DFT results

compound & symmetry & system & functional & remark & result \\
\hline
ZrCu2Ni2Ga & Imm2 & - & PET-OMat-S (machine-learned potential) & without LO-TO splitting & top optical phonon 360 cm⁻¹ \\
CaYCuZn & F-43m & - & WC & - & volume 21.0 Å³ per atom \\
RbBrF2 & P63/mmc & -1% biaxial strain in the (0001) plane & HISS & without LO-TO splitting & top optical phonon 522 cm⁻¹ \\
Ta2RuAl3 & R-3m & - & LDA & - & energy of formation -0.40 eV per atom \\
CaPdGa2Sn & I4mm & - & HSE06 & - & lowest optical phonon at the zone centre (negative if imaginary) 81.07 cm⁻¹ \\
ordered AuSn0.5Ge0.5Te2 & Fmm2 & in the Ag2SnGeTe4 lattice & optB88-vdW & - & density of states within about 0.2 eV of the Fermi level 0.284 states/eV per atom \\
beta-Al2TiO5 & - & biaxially strained by +1.5% in the (100) plane & r2SCAN & - & energy relative to the unstrained cell 3.879 meV/atom; mean in-plane stress, positive in tension 3.933 GPa \\
PbCdBr2I2 & C2/m & - & LDA & without LO-TO splitting & top optical phonon 142 cm⁻¹ \\
ordered Sn0.375Si0.125Ge0.5 & Pmm2 & - & vdW-DF-cx & - & density of states within about 0.2 eV of the Fermi level 0.066 states/eV per atom \\
La3Bi6SbAs2 & C2/m & - & LDA & - & energy of formation -0.57 eV per atom \\
Ag4SnSb & P4/mmm & - & LDA & - & volume 18.8 Å³ per atom \\
ordered Mg0.75Cd0.25O & R-3m & - & PBEsol & - & volume 10.3 Å³ per atom \\